Computed values

## Ca3Pd2Ga9 (Immm)
r²SCAN results
elastic modulus c11: 152 GPa
elastic modulus c12: 51.7 GPa
elastic modulus c13: 39.8 GPa
elastic modulus c22: 126 GPa
elastic modulus c23: 44.0 GPa
elastic modulus c33: 146 GPa

## Ca3Cu4Si4 (Immm)
r²SCAN results
elastic modulus c44: 44.1 GPa
elastic modulus c55: 56.5 GPa
elastic modulus c66: 62.5 GPa

## (HNO₃)(XeF₂) (Pnma)
r2SCAN+rVV10 results
elastic modulus c11: 32.6 GPa
elastic modulus c12: 9.3 GPa
elastic modulus c13: 7.2 GPa
elastic modulus c22: 28.6 GPa
elastic modulus c23: 6.9 GPa
elastic modulus c33: 32.8 GPa

## PrAsTe (Pnma)
r2SCAN+rVV10 results
elastic modulus c44: 41.0 GPa
elastic modulus c55: 36.3 GPa
elastic modulus c66: 66.4 GPa

## ordered Hf₀.₂Ti₀.₈Mn (P4/mmm)
r²SCAN results
elastic modulus c11: 141 GPa
elastic modulus c12: 20.6 GPa
elastic modulus c13: 57.1 GPa
elastic modulus c33: 148 GPa
elastic modulus c44: 48.4 GPa
elastic modulus c66: 51.4 GPa

## alluaudite-type NaCo₃(HPO₄)₂(PO₄)
r2SCAN+U results
elastic modulus c46: 10.8 GPa

## Sr₂MnN₃ (Cmce)
r²SCAN results
elastic modulus c11: 196 GPa
elastic modulus c12: 34.3 GPa
elastic modulus c13: 62.4 GPa
elastic modulus c22: 163 GPa
elastic modulus c23: 58.8 GPa
elastic modulus c33: 211 GPa

## MnFeGa (P6₃/mmc)
r²SCAN results
elastic modulus c11: 278 GPa
elastic modulus c12: 115 GPa
elastic modulus c13: 58.9 GPa
elastic modulus c33: 303 GPa
elastic modulus c44: 61.6 GPa